First-principles data

* CsMnCl3 (space group Pm-3m): LDA+U maximum spin magnetic moment on a single atom 4.507 μB
* Ga4Al3As7 (space group R3), pressure: 4 GPa: DFT-LDA (remark: doubtful: the result may owe much to the strain of another method's geometry) harmonic mean of the directional hole effective masses 0.164 m0